First-principles data

compound; symmetry; theory; result
monoclinic WCa2O3F4; Cc; GGA-PBEsol; "mass density 4.463 g/cm^3; mean nearest-neighbor separation 2.013 Å; cell length a 11.51 Å; cell parameter along the b axis 8.519 Å; cell length c 7.156 Å; conventional-cell β 124.7 °"
AgGe2AsP2; Cc; r2SCAN meta-GGA; "mass density 4.958 g/cm^3; mean nearest-neighbor separation 2.379 Å; cell length a 6.833 Å; cell parameter along the b axis 11.92 Å; cell length c 6.742 Å; conventional-cell β 108.0 °"
orthorhombic RhAgCo6Ir4; Fmm2; GGA-PBEsol; "mass density 14.76 g/cm^3; mean nearest-neighbor separation 2.519 Å; cell length a 5.282 Å; cell parameter along the b axis 7.267 Å; cell length c 15.64 Å; average bond length from Ag to its 12 closest atoms 2.622 Å"
Zr4V8W4CN7; Fmm2; r2SCAN meta-GGA; "mass density 9.398 g/cm^3; mean nearest-neighbor separation 2.105 Å; cell length a 8.764 Å; cell parameter along the b axis 8.771 Å; cell length c 14.87 Å; average bond length from N to its 6 closest atoms 2.209 Å"
tetragonal Ru2Ni2VSi3; P-4m2; GGA-PBEsol; "mass density 7.849 g/cm^3; mean nearest-neighbor separation 2.406 Å; average bond length from Ru to its 14 closest atoms 2.691 Å; average bond length from Ni to its 14 closest atoms 2.698 Å"
monoclinic Nb2Ta2SeS11; Pm; r²SCAN+D3(BJ); "mass density 5.398 g/cm^3; mean nearest-neighbor separation 2.472 Å; cell length a 9.465 Å; cell parameter along the b axis 3.393 Å; cell length c 9.798 Å; conventional-cell β 106.8 °"
orthorhombic Au3AgHf; Amm2; r2SCAN meta-GGA; "mass density 16.04 g/cm^3; mean nearest-neighbor separation 2.844 Å; cell length a 5.016 Å; cell parameter along the b axis 5.010 Å; cell length c 14.45 Å; average bond length from Au to its 10 closest atoms 2.893 Å"
monoclinic Cd4ZnSeSTe3; Cm; HSE06 hybrid DFT; "mass density 5.501 g/cm^3; mean nearest-neighbor separation 2.636 Å; cell length a 23.23 Å; cell parameter along the b axis 4.396 Å; cell length c 6.184 Å; conventional-cell β 105.3 °"